## BN (space group F-43m), C on B's site next to S on N's site, charge +1, spin 1/2, about C3v symmetry
DD-PBE0 on HSE06 geometries results
net spin on all the B atoms: 0.20 electrons
net spin on all the C atoms: 0.49 electrons
net spin on all the N atoms: 0.13 electrons
net spin on all the S atoms: 0.19 electrons

## MgO (space group Fm-3m), B on Mg's site next to B on Mg's site, charge +1, spin 1/2, about C2 symmetry
HSE06 hybrid DFT results
remark: this charge is never the stable one
net spin on all the B atoms: 0.59 electrons
net spin on all the Mg atoms: 0.03 electrons
net spin on all the O atoms: 0.38 electrons

## zinc-blende InP (space group F-43m), B on In's site next to interstitial H, charge 0, spin 1/2, about C3v symmetry
PBEsol on HSE06 geometries results
remark: this charge is never the stable one
net spin on all the B atoms: 0.12 electrons
net spin on all the H atoms: 0.12 electrons
net spin on all the In atoms: 0.11 electrons
net spin on all the P atoms: 0.64 electrons

## zircon-type hafnium silicate, H interstitial defect paired with a B-for-Si substitution, charge -1, spin 1/2, about C1 symmetry
PBEsol on HSE06 geometries results
remark: this charge is never the stable one
net spin on all the B atoms: 0.39 electrons
net spin on all the H atoms: 0.00 electrons
net spin on all the Hf atoms: 0.12 electrons
net spin on all the O atoms: 0.35 electrons
net spin on all the Si atoms: 0.14 electrons

## 4H-silicon carbide, Ge-for-Si substitution paired with a B-for-Si substitution, 4H polytype, charge 0, spin 1/2, on the hexagonal site of Si and the hexagonal site of Si, about C1 symmetry
r2SCAN on HSE06 geometries results
net spin on all the B atoms: 0.01 electrons
net spin on all the C atoms: 0.94 electrons
net spin on all the Ge atoms: 0.00 electrons
net spin on all the Si atoms: 0.05 electrons